Computed values

Compound & Symmetry & Case & Functional & Remark & Isotropic hyperfine interaction with the ²⁹Si nucleus [MHz] & Silicon-29 dipolar hyperfine coupling constant (A∥ − A$_{iso}$)/2 [MHz] \\
\hline
3C-silicon carbide & No. 216 & substitutional Ga impurity at the Si site, 3C polytype, charge 0, spin 1/2, about C3v symmetry, nucleus: Si with 4 C at 1.87 to 1.89 Å, 4.9 Å from the atom with the most spin, mean of 3 alike & DD-PBE0 on HSE06 geometries & the isotropic part lacks core polarization & 3.17 & -1.96 \\
silicon (Si) & - & Cr interstitial adjacent to a substitutional Zn impurity, charge +1, spin 3/2, about C3v symmetry, nucleus: Si with 4 Si at 2.35 to 2.36 Å, 4.7 Å from the atom with the most spin, mean of 3 alike & PBEsol on HSE06 geometries & may be spin-contaminated; the isotropic part lacks core polarization & -3.75 & -0.23 \\